{"formula": "Ba2AlAu", "sg": "P3m1, trigonal", "case": "on the lattice of Ba2MgAu", "xc": "HSE06", "DOS near EF (about ±0.2 eV) [states/eV per atom]": 0.981, "average Fermi velocity [10⁵ m/s]": 3.104}
{"formula": "InYCu4", "sg": "F-43m, cubic", "xc": "MACE-MPA-0 (machine-learned potential)", "remark": "without LO-TO splitting", "top zone-centre optical mode [cm^-1]": 234}
{"formula": "MgSn4Se5", "sg": "R-3m, rhombohedral", "case": "-1% biaxial strain in the (0001) plane", "xc": "r2SCAN", "wavenumber of the lowest-lying optical phonon at the Brillouin zone centre (negative if imaginary) [cm^-1]": 26.09}
{"formula": "TaNb2VN4", "sg": "P3m1", "xc": "RPA@r2SCAN", "formation enthalpy [eV atom⁻¹]": -1.2}